Calculated properties

Ti₂WIn (P4/mmm), +1% axial strain in the [110] direction | HSE03+SOC | DOS near E_F (about ±0.2 eV): 0.485 states/eV per atom | ⟨v_F⟩: 4.065 10⁵ m/s | strain energy: 1.156 meV/atom | uniaxial normal stress (compression negative): 2.127 GPa
LaRh₂NiB (P4/mmm) | r²SCAN+rVV10 | atomic volume: 14.7 Å^3/atom